Calculated properties

formula, case, theory, remark, electric quadrupole coupling constant C_Q of the O-17 nucleus [MHz]
low-density amorphous structure of InGaZnO4 at 5.24 grams per cubic centimetre, "O atom (bonded to 3 In and 1 Zn; 3.27 Å from the defect) at interstitial H (charge +1; as a hydroxyl; nearest metals In at 2.6 Å, In at 2.7 Å, In at 2.7 Å, Zn at 2.7 Å and Zn at 3.6 Å)", HSE06 on r2SCAN geometries, such values missed their lab check; a learned potential made the glass, -2.30